## W$_{6}$P$_{5}$N (P$\bar{6}$2m, #189)
rSCAN results
remark: doubtful: it includes the strain energy of another functional's geometry
energy of mixing from WN and WP in the P-6m2 structure: 121.7 meV/atom

## W$_{3}$PN$_{2}$ (R32, #155)
PET-MAD-S 1.6 (machine-learned potential) results
remark: doubtful: the cell and its end members may not have kept one structure
energy of mixing from WN and WP in the P-6m2 structure: 259.7 meV/atom